DFT results

* Sn₂In in I4/mmm, no. 139: HSE06 calculated band gap 0.00 eV